Calculated properties

According to LDA+U, Sr2LaRu3O9 (space group P-3m1, no. 164) has an electronic DOS in a window of about ±0.4 eV centered on the Fermi energy of 0.710 states/eV per atom, a spin polarisation of the electronic states near the Fermi level of -8.52 % and a maximum local spin moment of 0.758 μ_B.
According to r²SCAN+rVV10, NiCu2 (space group Cmcm) (remark: doubtful: the average over energy may be far from the value at the Fermi level itself, and can even change the other way) has an electronic DOS in a window of about ±0.4 eV centered on the Fermi energy of 0.721 states/eV per atom.
At the r2SCAN level, TaWMo4 (space group C2/m, no. 12) shows an electronic DOS in a window of about ±0.4 eV centered on the Fermi energy of 0.461 states/eV per atom and a highest zone-center phonon frequency of the computed cell of 283.0 cm-1.
According to optB86b-vdW, Pb4Ir2Pt2C3N (space group Fmmm, no. 69) has an electronic DOS in a window of about ±0.4 eV centered on the Fermi energy of 0.391 states/eV per atom.
According to PBEsol+SOC, ZrVB4 (space group P6/mmm, no. 191) (m/n superlattice, m = 1, n = 1) has an electronic DOS in a window of about ±0.4 eV centered on the Fermi energy of 0.331 states/eV per atom.
At the PBEsol level, BaInN (space group P4/nmm, no. 129) shows an electronic DOS in a window of about ±0.4 eV centered on the Fermi energy of 0.238 states/eV per atom and a highest zone-center phonon frequency of the computed cell of 556.3 cm-1.
At the vdW-DF-cx level, TiNbCuAl3 (space group R3m, no. 160) shows an electronic DOS in a window of about ±0.4 eV centered on the Fermi energy of 0.670 states/eV per atom.
According to r²SCAN+D3(BJ), TaSe2 (space group P-6m2) has an electronic DOS in a window of about ±0.4 eV centered on the Fermi energy of 0.634 states/eV per atom.
At the LDA level, L12 Ni3Ga shows an electronic DOS in a window of about ±0.4 eV centered on the Fermi energy of 1.109 states/eV per atom, a spin polarisation of the electronic states near the Fermi level of -21.61 % and a maximum local spin moment of 0.236 μ_B.
According to MS-PBEl, LaPd2As2 (space group Fmmm, no. 69) has an electronic DOS in a window of about ±0.4 eV centered on the Fermi energy of 0.350 states/eV per atom.
According to rVV10, Sn2STe3 (space group P-3m1) (on the lattice of Mo2STe3) has an electronic DOS in a window of about ±0.4 eV centered on the Fermi energy of 0.640 states/eV per atom.
According to AM05, Pd3Cu2Ag (space group P-3m1, no. 164) has an electronic DOS in a window of about ±0.4 eV centered on the Fermi energy of 1.107 states/eV per atom.